[r2SCAN on HSE06 geometries] θ-alumina [C2/m, no. 12], Hf–vacancy complex (Hf_{Al}–V_{Al}), charge 0, spin 1, on the Al site with 4 O at a mean 1.77 Å and the Al site with 4 O at a mean 1.77 Å, about Cs symmetry (remark: the ground state is unsure): summed spin population Σρ(Al) = -0.03 electrons, summed spin population Σρ(Hf) = 0.00 electrons, summed spin population Σρ(O) = 2.03 electrons
[r2SCAN on HSE06 geometries] w-aluminum nitride, Ge–Zr complex (Ge_{Al}–Zr_{Al}), charge -1, spin 1/2, about Cs symmetry: summed spin population Σρ(Al) = 0.14 electrons, summed spin population Σρ(Ge) = 0.13 electrons, summed spin population Σρ(N) = 0.26 electrons, summed spin population Σρ(Zr) = 0.47 electrons